We ran PET-OMAD-S (machine-learned potential) on V$_{Ag}^{×}$ in Ag$_4$BiSb (space group No. 216) (24 atoms per supercell, pure elements as reference) and found that its defect formation energy is 0.61 eV.
When the (11-20) surface of LiAgC2 (space group P-6m2) (9.4 Å film) is calculated with HLE16, the electron affinity χ is 4.06 eV.
We ran HSE on Sb$_{Ru}$ in CsCl-type ruthenium monosilicide (space group No. 221) (substitution level 1/16) (remark: doubtful: it includes the strain energy of another functional's geometry) and found that its substitution energy is 7.76 eV.
When V$_{Se}^{×}$ (site 2 of 4) in Pt$_5$SSe$_4$Te$_5$ (space group No. 156) (45 atoms per supercell, pure elements as reference) is calculated with rVV10, the defect formation energy is 1.25 eV.
When Se substituting for Te (site 3 of 6) in MgHg2Te3 (space group P3m1) (1 in 18) is calculated with MACE-MPA-0+D3(BJ) (machine-learned potential), the substitution energy is -0.37 eV.
When Ag$_{Zn}$ in MgZnGa (space group No. 187) (substitution level 1/12) is calculated with r²SCAN (remark: doubtful: the cell's symmetry or starting geometry may have kept it from a lower structure), the substitution energy is -0.20 eV.
We ran HSE on Mg$_{La}$ in rhombohedral perovskite LaCuO$_3$ (substitution level 1/8) and found that its density of states within about 0.4 eV of the Fermi energy is 0.163 states/eV per atom.
When a (001) film of ZrTi3Nb3 (about 15 Å thick (on the ordered crystal's own axes)) is calculated with GGA-PBEsol, the a is 4.714 Å, the b-axis length is 7.204 Å, the mean nearest-neighbour distance is 2.718 Å and the thickness excluding van der Waals radii is 13.77 Å.
When the (11$\bar{2}$0) facet of Fe$_5$Ge (space group No. 164) (thickness t = 8.0 Å) is calculated with SOGGA, the density of states within about 0.2 eV of the Fermi energy is 0.969 states/eV per atom, the DOS spin polarization near E$_F$ is -27.63 % and the largest local magnetic moment (spin contribution) is 2.537 μB.
When the (001) facet of CV$_2$ (space group No. 60) (thickness t = 12.5 Å) is calculated with GGA-PBEsol, the specific surface energy is 3.52 J/m².
We ran r²SCAN on the (100) facet of Sb$_2$OS$_2$ (antimony oxysulfide) (space group No. 36) (thickness t = 7.7 Å) (remark: doubtful: the cells may differ in a second way, such as a distortion that only some of them made, so their differences needn't come from the stated change) and found that its calculated direct band gap is 1.427 eV.
When CaAl$_2$O$_4$ (calcium monoaluminate) (space group No. 11) is calculated with HSE, the calculated E$_{gap}$ is 6.91 eV.
When v$_{Te}^{×}$ (site 2 of 4) in Mo$_2$VReTe$_8$ (space group No. 44) (supercell of 24 atoms) is calculated with r²SCAN (remark: doubtful: the moment doesn't fit the electron count, so bands are partly filled on this k-mesh), the total spin magnetic moment of the cell is 1.374 μB and the largest local magnetic moment (spin contribution) is 1.011 μB.
When Se$_{O}$ (site 1 of 3) in Mg$_3$V$_2$O$_8$ (magnesium orthovanadate) (space group No. 64) (substitution level 1/16) is calculated with r²SCAN, the a is 6.153 Å, the b-axis length is 11.72 Å, the lattice parameter c is 8.630 Å, the average distance from the impurity site to its closest neighbour is 2.220 Å and the relative change in volume per atom is 8.827 %.
When the (110) facet of SnSeTe (space group No. 12) (thickness t = 15.1 Å) is calculated with HSE (remark: doubtful: this k-mesh is coarse for a metal), the vacuum work function is 4.88 eV.
We ran mBEEF on V$_{Au}^{×}$ in LaAuGa$_5$ (space group No. 123) (28 atoms per supercell, pure elements as reference) (remark: doubtful: it includes the strain energy of another functional's geometry) and found that its defect formation energy is 2.06 eV.
We ran r²SCAN on In$_{Al}$ in YZn$_2$Al$_2$ (space group No. 139) (25% In doping) and found that its density of states within about 0.4 eV of the Fermi energy is 0.250 states/eV per atom.
When CaInN (space group No. 129) is calculated with HSE, the density of states within about 0.4 eV of the Fermi energy is 0.126 states/eV per atom.
When RuO2 (space group P42/mnm) is calculated with DFT-LDA, the density of states within about 0.4 eV of the Fermi energy is 0.706 states/eV per atom.
We ran GGA-PBEsol on V$_{O}^{×}$ (site 8 of 8) in LiLa$_3$Ti$_4$O$_{12}$ (space group No. 8) (40 atoms per supercell, pure elements as reference) and found that its defect formation energy is 6.32 eV.
We ran GGA-PBEsol on the (110) surface of MgPd5Al4 (space group P4/mmm) (4.3 Å film) (remark: doubtful) and found that its density of states within about 0.2 eV of the Fermi energy is 0.456 states/eV per atom.
We ran r²SCAN on BaLa$_3$Sr$_4$Zn$_2$ (space group No. 38) and found that its mean atomic volume is 42.1 Å^3/atom.
When a two-dimensional structure of HfTeHI (space group No. 160) (N = 2 layers) is calculated with HISS+SOC, the conduction-band effective mass is 1.12 m_0.
We ran HISS on VSnSe4 (space group P-1) and found that its magnetic moment per atom is 0.20 μ_B/atom.